DFT results

The reaction C4H12NSi* + H2 → C4H13NSi + H* at a full inhibitor layer of bis(dimethylamino)dimethylsilane (bound by SiMe2(NMe2)2 + H* → SiC4H12N* + C2H7N; 1.9 per nm²) on disordered RuO2 on Ru(0001) with an OH density of 3.8 nm⁻² (ruthenium native-oxide model) (lateral cell area: 1.57 nm²) was studied in r²SCAN+rVV10 (remark: one patch of a glass that a learned potential made; the reference surface relaxed to a lower form), where its H-O distance of the bond formed in the reaction, in the product geometry equals 0.98 angstrom. The reaction MoH(C5H5)2* + H2 → MoH2(C5H5)2* + H* (with that H on an atom that held the fragment, and then MoC10H12 leaves to the gas) on β-Si3N4(0001) with 6.0 OH and 6.0 NH per nm², carrying the product of O-H* + MoCp2H2 → O-MoH(C5H5)2* + H2 (lateral cell area: 1.50 nm²) was studied in r²SCAN+rVV10 (remark: the slab has a lower form), where its H-O distance of the bond formed in the reaction, in the product geometry equals 0.98 angstrom and its Mo-H distance of the bond formed in the reaction, in the product geometry equals 1.69 angstrom.